Computed values

ScMnRh6 in P4/mmm
functional: DFT (r2SCAN)
Fermi-level density of states: 0.81 per eV per atom

tetragonal CoPt5Cu4 in P4/mmm, #123
functional: DFT (r2SCAN)
Fermi-level density of states: 0.65 per eV per atom

orthorhombic ZrTi2Ni in Cmcm, #63
functional: DFT (r2SCAN)
Fermi-level density of states: 0.65 per eV per atom

monoclinic Ti4NSe5 in C2/m, #12
functional: DFT (r2SCAN)
Fermi-level density of states: 0.48 per eV per atom

Sc2PtAl8 in P4/mmm
functional: DFT (r2SCAN)
Fermi-level density of states: 0.29 per eV per atom

tetragonal CaLa4Te5 in I4/mmm, #139
functional: r²SCAN+rVV10
Fermi-level density of states: 0.60 per eV per atom

hexagonal Y3Pd2In4 in P-6, #174
functional: DFT (r2SCAN)
Fermi-level density of states: 0.37 per eV per atom

La2Rh4BiAs3 in P-4m2
functional: DFT (r2SCAN)
Fermi-level density of states: 0.63 per eV per atom

LaPd2Zn in Pnma
functional: DFT (r2SCAN)
Fermi-level density of states: 0.52 per eV per atom

Ca2CuBe2P3 in P63/mmc
functional: DFT (r2SCAN)
Fermi-level density of states: 0.045 per eV per atom

cubic U3Ir3Sb4 in I-43d, #220
functional: DFT (r2SCAN)
Fermi-level density of states: 0.85 per eV per atom

tetragonal Fe5Ir in P4/mmm, #123
functional: DFT (r2SCAN)
Fermi-level density of states: 0.46 per eV per atom